Q: What does HSE06 on r2SCAN geometries give for an O atom (bonded to 1 In and 3 Zn; 2.13 Å from the defect) at interstitial H (charge -1; as a hydroxyl; nearest metals Zn at 2.4 Å, In at 2.5 Å, Zn at 2.6 Å, In at 2.6 Å and Zn at 2.8 Å) in amorphous ternary oxide containing indium and zinc in a mole ratio of 1 to 3 (remark: such values missed their lab check; a learned potential made the glass; metals trap two of the electrons, and in HSE06 such forms are almost never as stable as charge +1; includes a lasting rearrangement of the glass)?
A: The ¹⁷O C_Q is -2.15 MHz.